compound, space group, case, theory, remark, surface energy [J/m^2]
Ti2TaAl3, "Cmmm, No. 65", "(010) surface plane, 17.8 Å film", HISS, doubtful: it includes the strain energy of another functional's geometry, 1.85
CsBrF6 (cesium hexafluorobromate), "R-3m, No. 166", "(11-20) surface plane, 14.4 Å film", PBEsol, -, 0.08
Hf3Al2, "P42/mnm, No. 136", "(100) surface plane, 15.0 Å film", LDA, doubtful: it includes the strain energy of another functional's geometry, 2.22
CaBiO2I, "Cmcm, No. 63", "(110) surface plane, 10.5 Å film", LDA, doubtful: it includes the strain energy of another functional's geometry, 0.89